Computed values

When MgZn4S3Se2 (Imm2, #44) is calculated with r²SCAN, the hole effective mass (harmonic mean over directions) is 0.424 m_e. When Ca6W2N6O (R-3, #148) is calculated with mTASK, the hole effective mass (harmonic mean over directions) is 1.157 m_e and the median optical transition energy is 7.031 eV.